Computed values

1. ScGe2SbSeS4 (Cm): HSE12+SOC electron effective mass m* 0.44 m₀
2. ZnSiSe3 (R-3): r2SCAN+D3(BJ) (remark: doubtful) electron effective mass m* 0.12 m₀
3. BiHAt2 (P63/mmc): r2SCAN+D3(BJ) electron effective mass m* 0.22 m₀
4. FrPdH (Cmcm): DFT (r2SCAN) electron effective mass m* 0.56 m₀
5. CaNaSCl (R3m): DFT (LDA) electron effective mass m* 0.37 m₀
6. InTlAl3Sb5 (Imm2): DFT (LDA) electron effective mass m* 0.03 m₀
7. Na2K2SSe (P4mm): AK13 electron effective mass m* 0.57 m₀
8. HfSi2GeO8 (Immm): DFT (PBEsol) electron effective mass m* 0.36 m₀
9. NaOsF6 (R-3m): HSE12 electron effective mass m* 5.88 m₀
10. Mg5S3Te2 (I-4m2): DFT (PBEsol) electron effective mass m* 0.23 m₀
11. RbKMgCl4 (I4mm): OFR2 electron effective mass m* 0.41 m₀
12. LiYPdGe (F-43m): MVS electron effective mass m* 0.39 m₀